Compound; Theory; Ga height above the topmost atoms of the clean surface [angstrom]; off-site relaxation distance of gallium [angstrom]; Shortest Ga–Ni distance [angstrom]; Shortest Ga–Al distance [angstrom]; net Bader charge of Ga [e]; Maximal displacement magnitude among host atoms [angstrom]
one Ga-for-Al substitution 2.9 Å deep in NiAl(100) with Al termination; rev-vdW-DF2; -2.85; 0.01; 2.51; 2.87; 0.16; 0.03